Simulation summary

non-crystalline InGaZnO4 formed by cooling at 270 kelvin per picosecond, O atom (neighbours Zn at 1.92 Å (which has 4 O), Ga at 1.99 Å (5 O), In at 2.05 Å (4 O), Zn at 2.14 Å (5 O); 1.76 Å from the defect) at an O vacancy (charge +2; the missing O was bonded to 2 In and 2 Zn; nearest metals Zn at 1.6 Å, Zn at 1.9 Å, In at 2.5 Å, In at 2.6 Å and Ga at 3.0 Å), 1 eV broadening, energy scale calibrated to ZnO's measured peak by r2SCAN with half a core hole (remark: such values missed their lab check; a learned potential made the glass; includes a lasting rearrangement of the glass) -> O K-edge absorption threshold (taken at a cross-section of 0.25 Mb) 531.67 eV, O K-edge absorption centroid position in the 528–548 eV window 539.06 eV, O K-edge NEXAFS peak position (1st of 5) 534.0 eV, O K-edge NEXAFS peak energy (2nd peak out of 5) 540.6 eV, O K-edge absorption peak energy (3rd of 5 peaks) 542.0 eV, O K-edge NEXAFS peak position (4th of 5) 544.0 eV
amorphous multicomponent oxide with In, Ga and Zn cations in a mole ratio of 10:1:1, O atom (neighbours Ga at 1.87 Å (which has 4 O), In at 2.09 Å (5 O), In at 2.10 Å (4 O); 2.35 Å from the defect) at an O vacancy (charge 0; the missing O was bonded to 3 In; nearest metals In at 1.7 Å, In at 2.1 Å, In at 2.1 Å, In at 3.1 Å and In at 3.6 Å), 1 eV broadening, energy scale calibrated to ZnO's measured peak by r2SCAN with half a core hole (remark: such values missed their lab check; a learned potential made the glass) -> O K-edge absorption threshold (taken at a cross-section of 0.25 Mb) 530.91 eV, O K-edge absorption centroid position in the 528–548 eV window 538.64 eV, O K-edge NEXAFS peak position (1st of 2) 535.4 eV, O K-edge NEXAFS peak energy (2nd peak out of 2) 538.7 eV
amorphous multicomponent oxide with In, Ga and Zn cations in a mole ratio of 2:1:2, O atom (neighbours Zn at 1.93 Å (which has 4 O), In at 2.09 Å (5 O), In at 2.14 Å (6 O); 2.01 Å from the defect) at an O vacancy (charge +2; the missing O was bonded to 2 In and 2 Zn; nearest metals Zn at 1.8 Å, In at 2.3 Å, Zn at 2.9 Å, In at 2.9 Å and Zn at 3.2 Å), 1 eV broadening, energy scale calibrated to ZnO's measured peak by r2SCAN with half a core hole (remark: such values missed their lab check; a learned potential made the glass) -> O K-edge absorption threshold (taken at a cross-section of 0.25 Mb) 530.70 eV, O K-edge absorption centroid position in the 528–548 eV window 538.35 eV, O K-edge NEXAFS peak position (1st of 6) 532.1 eV, O K-edge NEXAFS peak energy (2nd peak out of 6) 533.7 eV, O K-edge absorption peak energy (3rd of 6 peaks) 537.3 eV, O K-edge NEXAFS peak position (4th of 6) 539.0 eV
amorphous multicomponent oxide with In, Ga and Zn cations in a mole ratio of 1:3:6, O atom (neighbours Ga at 1.82 Å (which has 4 O), Zn at 1.90 Å (4 O), Ga at 2.06 Å (5 O)), defect-free, quenched sample 3, 1 eV broadening, energy scale calibrated to ZnO's measured peak by r2SCAN with a full core hole (remark: such values missed their lab check; a learned potential made the glass) -> O K-edge absorption threshold (taken at a cross-section of 0.25 Mb) 531.93 eV, O K-edge absorption centroid position in the 528–548 eV window 538.77 eV, O K-edge NEXAFS peak position (1st of 4) 533.8 eV, O K-edge NEXAFS peak energy (2nd peak out of 4) 537.5 eV, O K-edge absorption peak energy (3rd of 4 peaks) 539.6 eV, O K-edge NEXAFS peak position (4th of 4) 545.1 eV
amorphous multicomponent oxide with In, Ga and Zn cations in a mole ratio of 5:1:6, O atom (neighbours In at 2.06 Å (which has 4 O), Zn at 2.10 Å (4 O), In at 2.19 Å (6 O), In at 2.32 Å (5 O)), defect-free, quenched sample 4, 1 eV broadening, energy scale calibrated to ZnO's measured peak by r2SCAN with half a core hole (remark: such values missed their lab check; a learned potential made the glass) -> O K-edge absorption threshold (taken at a cross-section of 0.25 Mb) 530.91 eV, O K-edge absorption centroid position in the 528–548 eV window 538.40 eV, O K-edge NEXAFS peak position (1st of 2) 532.7 eV, O K-edge NEXAFS peak energy (2nd peak out of 2) 538.2 eV
amorphous In2O3, O atom (neighbours In at 2.04 Å (which has 5 O), In at 2.05 Å (5 O), In at 2.14 Å (5 O)), defect-free, quenched sample 2, 1 eV broadening, energy scale calibrated to ZnO's measured peak by r2SCAN with half a core hole (remark: such values missed their lab check; a learned potential made the glass) -> O K-edge absorption threshold (taken at a cross-section of 0.25 Mb) 531.24 eV, O K-edge absorption centroid position in the 528–548 eV window 538.27 eV, O K-edge NEXAFS peak position (1st of 3) 533.1 eV, O K-edge NEXAFS peak energy (2nd peak out of 3) 536.5 eV, O K-edge absorption peak energy (3rd of 3 peaks) 539.7 eV
amorphous multicomponent oxide with In, Ga and Zn cations in a mole ratio of 3:1:1, O atom (neighbours Ga at 1.87 Å (which has 4 O), In at 2.20 Å (5 O), In at 2.26 Å (3 O), In at 2.43 Å (6 O); 3.08 Å from the defect) at an O vacancy (charge 0; the missing O was bonded to 2 In and 1 Zn; nearest metals In at 1.3 Å, In at 2.2 Å, Zn at 2.8 Å, Ga at 3.2 Å and In at 3.5 Å), 1 eV broadening, energy scale calibrated to ZnO's measured peak by LAK with a full core hole on r2SCAN geometries (remark: such values missed their lab check; a learned potential made the glass; includes a lasting rearrangement of the glass) -> O K-edge absorption threshold (taken at a cross-section of 0.25 Mb) 531.87 eV, O K-edge absorption centroid position in the 528–548 eV window 537.97 eV, O K-edge NEXAFS peak position (1st of 2) 534.0 eV, O K-edge NEXAFS peak energy (2nd peak out of 2) 542.5 eV
amorphous multicomponent oxide with In, Ga and Zn cations in a mole ratio of 2:1:1, O atom (of those within 4 Å) whose 1s level changes most at an O vacancy (charge +2) by r2SCAN with a full core hole (remark: such values missed their lab check; a learned potential made the glass; some sites aren't minima in HSE06; some sites include a lasting rearrangement of the glass) -> mean O K-edge absorption onset over 16 sites (cross-section threshold 0.25 Mb, 1 eV broadening, calibrated to the measured ZnO peak) 531.61 eV, min E_onset of the O K edge (16 sites, σ_abs = 0.25 Mb, broadening 1 eV, aligned to exp. ZnO peak) 530.33 eV, upper end of the range of oxygen K-edge onsets across 16 sites (defined at 0.25 Mb, 1 eV spectral broadening, energy axis calibrated with the measured ZnO peak) 532.82 eV, site-to-site variation in the oxygen K-edge onset (1σ, 16 sites) 0.54 eV, spectral center of mass of the oxygen K-edge XAS within 528–548 eV, after 1 eV broadening and alignment to the measured ZnO peak, mean over 16 sites 538.52 eV, minimum over 16 sites of the intensity-weighted mean energy of the O K-edge absorption in the 528–548 eV range, with 1 eV broadening and calibration to the measured ZnO peak 537.96 eV
amorphous In-Ga oxide (In:Ga = 1:1), O atom (of a hydroxyl; neighbours In at 2.17 Å (which has 5 O), In at 2.34 Å (6 O), In at 2.59 Å (7 O); H at 0.980 Å; 0.98 Å from the defect) at interstitial H (charge +1; as a hydroxyl; nearest metals In at 2.7 Å, In at 2.7 Å, In at 2.9 Å, Ga at 2.9 Å and In at 3.0 Å), 1 eV broadening, energy scale calibrated to ZnO's measured peak by LAK with a full core hole on r2SCAN geometries (remark: such values missed their lab check; a learned potential made the glass) -> O K-edge absorption threshold (taken at a cross-section of 0.25 Mb) 533.22 eV, O K-edge absorption centroid position in the 528–548 eV window 539.15 eV, O K-edge NEXAFS peak position (1st of 2) 537.2 eV, O K-edge NEXAFS peak energy (2nd peak out of 2) 539.4 eV
amorphous multicomponent oxide with In, Ga and Zn cations in a mole ratio of 1:1:4, mean spectrum of 8 random O atoms, defect-free, quenched sample 3, 1 eV broadening, energy scale calibrated to ZnO's measured peak by r2SCAN with half a core hole (remark: such values missed their lab check; a learned potential made the glass) -> O K-edge absorption threshold (taken at a cross-section of 0.25 Mb) 532.22 eV, O K-edge absorption centroid position in the 528–548 eV window 538.97 eV, photon energy hν of the single maximum in the O K-edge photoabsorption cross-section 537.4 eV
amorphous In-Zn oxide (In:Zn = 1:1), O atom (neighbours Zn at 2.00 Å (which has 4 O), Zn at 2.02 Å (4 O), Zn at 2.09 Å (4 O), In at 2.20 Å (6 O); 3.44 Å from the defect) at an O vacancy (charge 0; the missing O was bonded to 1 In and 3 Zn; nearest metals In at 1.7 Å, Zn at 1.7 Å, Zn at 1.7 Å, Zn at 2.6 Å and Zn at 3.3 Å), 1 eV broadening, energy scale calibrated to ZnO's measured peak by r2SCAN with half a core hole (remark: such values missed their lab check; a learned potential made the glass) -> O K-edge absorption threshold (taken at a cross-section of 0.25 Mb) 531.45 eV, O K-edge absorption centroid position in the 528–548 eV window 538.40 eV, O K-edge NEXAFS peak position (1st of 4) 533.1 eV, O K-edge NEXAFS peak energy (2nd peak out of 4) 534.7 eV, O K-edge absorption peak energy (3rd of 4 peaks) 536.3 eV, O K-edge NEXAFS peak position (4th of 4) 537.8 eV
amorphous multicomponent oxide with In, Ga and Zn cations in a mole ratio of 4:2:3, O atom (neighbours Ga at 1.84 Å (which has 4 O), Ga at 1.84 Å (4 O), Zn at 1.99 Å (4 O)), defect-free, quenched sample 3, 1 eV broadening, energy scale calibrated to ZnO's measured peak by r2SCAN with a full core hole (remark: such values missed their lab check; a learned potential made the glass) -> O K-edge absorption threshold (taken at a cross-section of 0.25 Mb) 532.76 eV, O K-edge absorption centroid position in the 528–548 eV window 538.63 eV, O K-edge NEXAFS peak position (1st of 2) 536.1 eV, O K-edge NEXAFS peak energy (2nd peak out of 2) 543.5 eV
amorphous multicomponent oxide with In, Ga and Zn cations in a mole ratio of 4:1:1, O atom (neighbours In at 2.05 Å (which has 5 O), In at 2.11 Å (6 O), In at 2.22 Å (6 O)), defect-free, quenched sample 2, 1 eV broadening, energy scale calibrated to ZnO's measured peak by r2SCAN with half a core hole (remark: such values missed their lab check; a learned potential made the glass) -> O K-edge absorption threshold (taken at a cross-section of 0.25 Mb) 530.66 eV, O K-edge absorption centroid position in the 528–548 eV window 538.26 eV, O K-edge NEXAFS peak position (1st of 3) 533.4 eV, O K-edge NEXAFS peak energy (2nd peak out of 3) 539.2 eV, O K-edge absorption peak energy (3rd of 3 peaks) 546.6 eV
amorphous multicomponent oxide with In, Ga and Zn cations in a mole ratio of 1:3:2, O atom (neighbours Ga at 1.83 Å (which has 4 O), Ga at 1.84 Å (4 O)), defect-free, quenched sample 3, 1 eV broadening, energy scale calibrated to ZnO's measured peak by r2SCAN with a full core hole (remark: such values missed their lab check; a learned potential made the glass) -> O K-edge absorption threshold (taken at a cross-section of 0.25 Mb) 531.82 eV, O K-edge absorption centroid position in the 528–548 eV window 538.25 eV, O K-edge NEXAFS peak position (1st of 3) 533.6 eV, O K-edge NEXAFS peak energy (2nd peak out of 3) 536.1 eV, O K-edge absorption peak energy (3rd of 3 peaks) 539.4 eV
amorphous multicomponent oxide with In, Ga and Zn cations in a mole ratio of 5:1:3, O atom (of a hydroxyl; neighbours In at 2.21 Å (which has 6 O), In at 2.25 Å (5 O), In at 2.37 Å (6 O); H at 1.000 Å; 1.0 Å from the defect) at interstitial H (charge +1; as a hydroxyl; nearest metals Zn at 2.3 Å, In at 2.6 Å, In at 2.7 Å, In at 2.8 Å and In at 2.9 Å), 1 eV broadening, energy scale calibrated to ZnO's measured peak by LAK with a full core hole on r2SCAN geometries (remark: such values missed their lab check; a learned potential made the glass) -> O K-edge absorption threshold (taken at a cross-section of 0.25 Mb) 532.92 eV, O K-edge absorption centroid position in the 528–548 eV window 539.58 eV, O K-edge NEXAFS peak position (1st of 3) 534.1 eV, O K-edge NEXAFS peak energy (2nd peak out of 3) 536.9 eV, O K-edge absorption peak energy (3rd of 3 peaks) 539.6 eV
amorphous In-Zn mixed oxide with a molar In-to-Zn ratio of 1:3, O atom (neighbours Zn at 2.02 Å (which has 4 O), Zn at 2.04 Å (4 O), In at 2.13 Å (5 O), In at 2.57 Å (6 O), In at 2.62 Å (5 O); 1.77 Å from the defect) at an O vacancy (charge +2; the missing O was bonded to 3 In and 1 Zn; nearest metals In at 2.0 Å, In at 2.2 Å, In at 2.6 Å, Zn at 2.8 Å and Zn at 2.9 Å), 1 eV broadening, energy scale calibrated to ZnO's measured peak by r2SCAN with half a core hole (remark: such values missed their lab check; a learned potential made the glass; includes a lasting rearrangement of the glass) -> O K-edge absorption threshold (taken at a cross-section of 0.25 Mb) 530.92 eV, O K-edge absorption centroid position in the 528–548 eV window 538.44 eV, O K-edge NEXAFS peak position (1st of 4) 532.7 eV, O K-edge NEXAFS peak energy (2nd peak out of 4) 537.3 eV, O K-edge absorption peak energy (3rd of 4 peaks) 543.7 eV, O K-edge NEXAFS peak position (4th of 4) 546.8 eV
amorphous multicomponent oxide with In, Ga and Zn cations in a mole ratio of 3:1:2, O atom (neighbours Ga at 1.86 Å (which has 5 O), Zn at 1.94 Å (4 O), Ga at 2.00 Å (5 O), Zn at 2.08 Å (4 O)), defect-free, quenched sample 2, 1 eV broadening, energy scale calibrated to ZnO's measured peak by LAK with a full core hole on r2SCAN geometries (remark: such values missed their lab check; a learned potential made the glass) -> O K-edge absorption threshold (taken at a cross-section of 0.25 Mb) 532.84 eV, O K-edge absorption centroid position in the 528–548 eV window 538.98 eV, O K-edge NEXAFS peak position (1st of 3) 534.8 eV, O K-edge NEXAFS peak energy (2nd peak out of 3) 539.8 eV, O K-edge absorption peak energy (3rd of 3 peaks) 545.6 eV
amorphous In-Ga mixed oxide with a molar In-to-Ga ratio of 3:1, O atom (of those within 4 Å) whose 1s level changes most at an O vacancy (charge +2) by LAK with a full core hole on r2SCAN geometries (remark: such values missed their lab check; a learned potential made the glass; some sites include a lasting rearrangement of the glass) -> site-averaged O K-edge XANES onset energy (4 sites with 4 In nearest neighbors, 0.25 Mb cross-section criterion, 1 eV broadening, energy scale aligned with the measured ZnO peak) 531.09 eV, spectral center of mass of the oxygen K-edge XAS within 528–548 eV, after 1 eV broadening and alignment to the measured ZnO peak, mean over 16 sites 538.33 eV, minimum over 16 sites of the intensity-weighted mean energy of the O K-edge absorption in the 528–548 eV range, with 1 eV broadening and calibration to the measured ZnO peak 537.69 eV, max E_centroid across 16 sites for O K-edge XAS (528–548 eV, 1 eV broadening, calibrated on the measured ZnO peak) 538.74 eV, 1σ scatter in the centre of gravity of the oxygen K-edge absorption among 16 sites 0.23 eV, centre of gravity of the oxygen K-edge absorption spectrum in the range 528–548 eV (broadened by 1 eV, calibrated to the experimental ZnO peak), mean for the 5 sites with 2 In and 1 Ga nearest neighbours 538.32 eV